compound  case  theory  shortest Zn_ads–Si_surf bond distance [Å]  shortest C_ads–Si_surf bond distance [Å]
ZnMe2 adsorbed on bare Si(100), with buckled dimers (p(2×2))  coverage 0.85 per nm², reacted: split into ZnCH3 (on Si) and CH3 (on Si), 1 Zn-C bond opened  r2SCAN+rVV10  2.33  1.89